Calculated properties

With HSE06 ΔSCF on r2SCAN geometries, we obtain for the Li_Ga–Al_Ga center in wurtzite gallium(III) nitride (P63mc) (charge -2, atom: Li with 4 N at 2.03 to 2.05 Å, part of the defect) (remark: such values missed their lab check, which had only other elements) a ΔE_B(Li 1s) relative to Li_Ga (q = -2) of 0.09 eV.